DFT results

1. (11-20) CoZnOS surface (P3m1), t_film = 3.4 Å: DFT (LDA) density of states within about 0.2 eV of the Fermi level 0.989 states/eV per atom, spin polarisation near the Fermi level -67.09 %, largest spin moment on one atom 2.198 μB